[r2SCAN] Co2GaGe (Fm-3m): bulk elastic modulus = 183 GPa
[r2SCAN] BaAl4O7 (C2/c), (001) surface: surface energy σ = 1.3 J/m²
[a test of r2SCAN+U's magnetic order (no splitting calculated)] NiTiTeO6 (No. 102) (remark: not an altermagnet): HSE06 mean altermagnetic band splitting = 0.000 eV
[r2SCAN+rVV10] PtGeS (No. 29): density = 9.79 g/cm3, signed distance to the hull of all other phases (positive above) = -232 meV atom⁻¹, E_coh = 5.11 eV per atom
[derived from VASP (r2SCAN) and from the RPA on formation and cohesion (on r2SCAN's orbitals)] Zr3Tc2Zn (P-3m1): RPA–DFT formation energy discrepancy = 0.039 eV per atom
[r2SCAN] RbSrBO3 (No. 194): bulk elastic modulus = 76 GPa
[r2SCAN] Ba2HgTeO6 (No. 12): net spin moment = 0.0 μ_B/atom
[r2SCAN] Na4GeO4 (No. 2): E_f = -1.9 eV per atom